Calculated properties

r²SCAN+rVV10 with HSE06 band edges run on CsPrS2 (R-3m), Mg on Pr's site, in the growth that favours it most (remark: further charges may be stable) finished: formation energy (charge +3, Fermi level at VBM) = -0.29 eV, formation energy (charge +2, Fermi level at VBM) = 0.50 eV, formation energy (charge +1, Fermi level at VBM) = 0.95 eV, formation energy (charge -1, Fermi level at VBM) = 2.60 eV
RPA+ on r²SCAN's orbitals run on 4H-SiC, B diffusing interstitially, q = +1 (remark: this method missed its lab check) finished: (0 0 1) in-plane migration barrier = 0.88 eV
r²SCAN+rVV10 run on NbPt₂Se₃ (P2₁/m) finished: vertical distance between the top and bottom atoms of a layer = 4.55 Å, d_interlayer (bulk) = 6.93 Å, min. interlayer contact length = 3.27 Å
r²SCAN with HSE06 band edges run on TiGe2O6 (C2/c), Ge on Ti's site (remark: further charges may be stable) finished: ZPL energy for electron capture by the +1 charge state = 4.12 eV, relaxation energy for electron capture in charge state +1 = 1.44 eV, average phonon energy for electron capture in charge state +1 = 51 meV, lower-bound Huang-Rhys factor for capture of an electron by the defect with charge +1 = 28.3, classical barrier for nonradiative electron capture in the +1 charge state = 1.25 eV, luminescence peak if a centre of charge +1 captures an electron radiatively = 2.69 eV
r²SCAN+rVV10 with HSE06 band edges run on HgCd₃Se₄ (P-43m), H interstitial (Hᵢ) finished: (+1/0) charge transition level above the VBM = 1.06 eV, donor ionization energy (+1/0) = 0.01 eV
r²SCAN+rVV10 run on BaP₄Te₂ (Pnma), (101) facet, top layer a half layer of Te, then Ba finished: unoccupied surface-state position below the conduction band edge = 0.16 eV, directionally averaged tensile surface stress = 0.5 N/m
r²SCAN+rVV10 with HSE06 band edges run on Ge₈Se₇S (P-1), F-for-S substitution (FS), in the growth regime where the defect forms most readily finished: formation energy (charge +1, Fermi level at VBM) = 0.60 eV, formation energy (charge 0, Fermi level at VBM) = 1.80 eV, formation energy (charge -1, Fermi level at VBM) = 2.47 eV
r2SCAN run on zircon-type HfSiO₄, vacancy–F defect pair (VSi–FO) (remark: the host may rearrange around F_O–v_Si(0); F_O–v_Si can rearrange into a lower defect) finished: metastable acceptor ionization energy (0/-1) = 2.17 eV